Calculations on one Sn atom on suspended single-layer 1H-WSe2 with a vacancy cluster of one W plus three nearest-neighbour Se atoms, cut from the top face with HSE06+rVV10 on r²SCAN+rVV10 geometries (remark: not checked against measurements; assumes that the spin changes freely; leaving the opening costs more) yield a penetration barrier through the sheet from the most stable site of 0.59 eV.
Calculations on Zr single atom + 21.8° 5/7 tilt GB (N-N bonds) in free-standing h-BN monolayer with rev-vdW-DF2 on r²SCAN+rVV10 geometries (remark: not checked against measurements; the highest hop lies on one face, not in the crossing; assumes that the spin changes freely) yield a penetration barrier through the sheet from the most stable site of 3.82 eV.
With HSE06+rVV10 on r²SCAN+rVV10 geometries, we obtain for one Zr atom on free-standing monolayer 1H-MoSe2 with O in place of one Se of the upper face (remark: not checked against measurements; the top is a crossing of two electronic states; the highest hop lies on one face, not in the crossing; a lower state that displaces an atom of the sheet isn't counted) a penetration barrier through the sheet from the most stable site of 2.20 eV.
With RPBE on r²SCAN+rVV10 geometries, we obtain for Pd adatom on a free-standing 1T-ZrS2 monolayer with a nearest-neighbour S divacancy across the layer, one vacancy in the top and one in the bottom face (remark: not checked against measurements; the empty opening is metastable) a penetration barrier through the sheet from the most stable site of 1.11 eV.
Calculations on one Nb atom on free-standing monolayer 1H-MoTe2 with one Mo vacancy with HSE06+rVV10 on r²SCAN+rVV10 geometries (remark: not checked against measurements; leaving the opening costs more) yield a penetration barrier through the sheet from the most stable site of 7.25 eV.
Calculations on one Cd atom on free-standing monolayer 1H-MoTe2 with two Te vacancies, one in each face and as close as they can be with HSE06+rVV10 on r²SCAN+rVV10 geometries (remark: not checked against measurements; may not be converged; at its deepest site the atom has taken the place of one Mo, which it pushed off) yield a penetration barrier through the sheet from the most stable site of 1.16 eV.
With RPBE on r²SCAN+rVV10 geometries, we obtain for Re adatom on a free-standing 1T-PtS2 monolayer with a nearest-neighbour S divacancy across the layer, one vacancy in the top and one in the bottom face (remark: not checked against measurements; may not be converged; the empty opening is metastable; a lower state that displaces an atom of the sheet isn't counted) a penetration barrier through the sheet from the most stable site of 1.39 eV.
With rev-vdW-DF2 on r²SCAN+rVV10 geometries, we obtain for Nb adatom on a free-standing 1T-TiS2 monolayer with a nearest-neighbour S divacancy across the layer, one vacancy in the top and one in the bottom face (remark: not checked against measurements; the empty opening is metastable; assumes that the spin changes freely) a penetration barrier through the sheet from the most stable site of 1.02 eV.
With rev-vdW-DF2 on r²SCAN+rVV10 geometries, we obtain for one Al atom on a free-standing pristine ZrS2 monolayer with the octahedral 1T structure (remark: not checked against measurements; may not be converged) a penetration barrier through the sheet from the most stable site of 2.79 eV.
Calculations on Re adatom on a free-standing 1T-TiS2 monolayer containing a single top-layer S vacancy with RPBE on r²SCAN+rVV10 geometries (remark: not checked against measurements) yield a penetration barrier through the sheet from the most stable site of 1.64 eV.
Calculations on V/GaS monolayer with one upper-face S monovacancy (one V atom, no substrate) with RPBE on r²SCAN+rVV10 geometries (remark: not checked against measurements) yield a penetration barrier through the sheet from the most stable site of 2.80 eV.